Computed values

Si(100)-(2×1), with one Cl on each dimer atom, etch step (*Si)2(*SiCl)SiCl + MeOH(g) → (*Si)2(*SiCl)Si(OCH3) + HCl(g) (MeOH replacing Cl), 1.18 nm² cell by HSE06-D3(BJ)//r2SCAN+rVV10 with a CCSD(T) cluster correction (remark: not checked against measurements) => adsorption energy before reaction (negative if bound) -0.17 eV, reaction energy (from the separated reactants to the separated products) 0.03 eV, reaction energy (from the separated reactants to the adsorbed products, before desorption) 0.12 eV, desorption energy of the gaseous product -0.09 eV
amorphous SiO2 with 4.1 × 10¹⁴ Si-CH3 groups/cm², etch step (*O)3Si(CH3) + H2O(g) → (*O)3Si(OH) + CH4(g) (H2O replacing CH3), at the Si that starts bonded to O at 1.62, O at 1.64, O at 1.67 and C at 1.85 Å, whose 1.85 Å bond breaks, 1.45 nm² cell by HSE06-D3(BJ)//r2SCAN+rVV10 with a CCSD(T) cluster correction (remark: not checked against measurements; one patch of a glass that a learned potential made; one site of one small amorphous model) => adsorption energy before reaction (negative if bound) -0.33 eV
α-Al2O3(0001), hydroxylated, 15.3 bridging OH groups/nm², reaction O-AlMeCl* + H2O → O-AlCl(OH)* + CH4 (co-reactant's ligand exchange; following O-H* + AlMe2Cl → O-AlMeCl* + CH4; the grafted Al is bonded to one O and two OH of the surface), 1.37 nm² cell by rev-vdW-DF2//r2SCAN+rVV10 (remark: not checked against measurements) => adsorption energy before reaction (negative if bound) -0.63 eV, reaction energy (from the separated reactants to the separated products) -1.81 eV, reaction energy (from the separated reactants to the adsorbed products, before desorption) -1.98 eV, desorption energy of the gaseous product 0.17 eV
clean anatase TiO2(101) surface, etch step SF4(g) → F (on 1 Ti) + SF3 (on 1 O) (SF4 breaking its S-F bond), 1.16 nm² cell by RPBE//r2SCAN+rVV10 (remark: not checked against measurements) => adsorption energy before reaction (negative if bound) 0.01 eV, reaction energy (from the separated reactants to the product) -0.20 eV